[r2SCAN+U] NaFeSnO4 in Pmc2_1, orthorhombic: density = 5.50 g/cm³, energy above competing phases = 13 meV/atom
[r2SCAN+rVV10] Ru5Rh4 in I4/mmm: volume = 13.5 Å³/atom
[r2SCAN+rVV10] Zn5Se4S in R3m, rhombohedral: lattice thermal conductivity along a at 300 K by the Boltzmann equation in r2SCAN = 15.99 W/(m K), lattice thermal conductivity along b at 300 K by the Boltzmann equation in r2SCAN = 15.99 W/(m K), lattice thermal conductivity along c at 300 K by the Boltzmann equation in r2SCAN = 13.65 W/(m K), free path beyond which half of the heat is carried at 300 K by the Boltzmann equation in r2SCAN = 247.0 nm, mean lattice thermal conductivity with one isotope of each element at 300 K by the Boltzmann equation in r2SCAN = 15.83 W/(m K), share of the heat-carrying phonons' scattering that is by four-phonon collisions at 300 K by the Boltzmann equation in r2SCAN = 14.0 %
[HSE06 hybrid DFT] Ca3AlAs3 in Pnma, orthorhombic: lattice thermal conductivity along a at 300 K by the Boltzmann equation in HSE06 = 1.70 W/(m K), lattice thermal conductivity along b at 300 K by the Boltzmann equation in HSE06 = 3.49 W/(m K), lattice thermal conductivity along c at 300 K by the Boltzmann equation in HSE06 = 1.45 W/(m K), free path beyond which half of the heat is carried at 300 K by the Boltzmann equation in HSE06 = 14.8 nm, mean lattice thermal conductivity with one isotope of each element at 300 K by the Boltzmann equation in HSE06 = 2.23 W/(m K), share of the heat-carrying phonons' scattering that is by four-phonon collisions at 300 K by the Boltzmann equation in HSE06 = 6.0 %
[r2SCAN+rVV10] CsBe4P3(001) surface in P4/mmm, tetragonal: ionization energy = 1.00 eV
[r2SCAN meta-GGA] Ca3Si9B36C in R3m, rhombohedral: bulk modulus = 168 GPa
[HSE06 hybrid DFT] LuAuO2 in R-3m: calculated band gap = 3.52 eV
[the Boltzmann equation for a metal (on r2SCAN's electron-phonon coupling, with PBEsol's spin-orbit correction)] Ni2Sb3Te in Pm, monoclinic: mean free path of electrons at 300 K in r2SCAN, with any correction for spin-orbit coupling = 12.0 nm, phonon-limited resistivity at 300 K = 15.35 μΩ cm, resistivity at 300 K of a square wire 8 nm wide in r2SCAN, with any correction for spin-orbit coupling = 27.3 μΩ cm, Drude lifetime of the electrons at 300 K in r2SCAN, with any correction for spin-orbit coupling = 17.8 fs, ratio of the highest to the lowest resistivity by direction in r2SCAN, with any correction for spin-orbit coupling = 1.29, phonon-limited resistivity at 300 K along the best direction in r2SCAN, with any correction for spin-orbit coupling = 13.99 μΩ cm
[r2SCAN meta-GGA] LiNiO2 in C2/m, monoclinic (remark: the magnetic order is undecided): net moment = 0.25 μB/atom
[r2SCAN meta-GGA] Zr5Te4 in I4/m, tetragonal: density = 7.01 g/cm³, energy above competing phases = -21 meV/atom, cohesive energy = 5.13 eV/atom, states at Fermi level = 0.62 per eV per atom
[a photodiode's simulation (drift-diffusion from r2SCAN and HSE06, with an input set by hand)] RuPSe in P2_1/c, monoclinic, wavelength: 850, thickness: 800, diameter: 10, bias: 2.8, gap: HSE06, bands: hse06, shift: -0.29 (remark: with an input set by hand): photodiode bandwidth = 24.73 GHz, quantum efficiency at 850 nm = 100 %, bandwidth-efficiency product = 24.73 GHz, saturation current density = 6599.5 A/cm²
[r2SCAN meta-GGA] Ag2Au9In in C2/m, monoclinic: resistivity at 300 K of a square wire 8 nm wide in r2SCAN = 17.4 μΩ cm